Simulation summary

Q: What does PET-MAD-S 1.6 (machine-learned potential) give for Cu1 La1 Pt1 Y1 (#38)?
A: The volume is 23.5 Å³/atom.

Task: estimate the BEEF-vdW result for Al1 Mg1 Zr2 (#123) (remark: without LO-TO splitting).
Answer: top optical phonon 312 cm-1

Task: estimate the PET-MAD-S 1.6 (machine-learned potential) result for B2 Hf2 In1 (#65) (remark: doubtful: it relaxed to a cell whose proportions differ from the given one's by over 8%).
Answer: volume 15.2 Å³/atom

Q: What does rev-vdW-DF2 give for Pt2 S4 Se3 Sn2 Te1 (#8) (remark: doubtful: it includes the strain energy of another functional's geometry)?
A: The energy of mixing from SnPtS2Te2 and SnPtS2Se2 in the P2/m structure is 3.575 meV/atom.

Q: What does DFT (PBEsol) give for AlB2-type NbB2 (P6/mmm)?
A: The lowest optical phonon at the zone centre (negative if imaginary) is 434.9 cm⁻¹.

Q: What does DFT (PBEsol) give for CsScTe2 (P63/mmc)?
A: The elastic constant C13 is 20.74 GPa, the elastic constant C33 is 64.28 GPa, the elastic constant C44 is 21.38 GPa, the Poisson's ratio (Hill average) is 0.258, the longitudinal speed of sound in a polycrystal is 3.296 km/s and the transverse speed of sound in a polycrystal is 1.883 km/s.

Task: estimate the DFT (PBEsol) result for Li1 Na1 Te1 (#216).
Answer: mean electron mass 0.23 m_e

Q: What does DFT (PBEsol) give for MgZn2SSeTe (P1)?
A: The volume is 24.2 Å³/atom.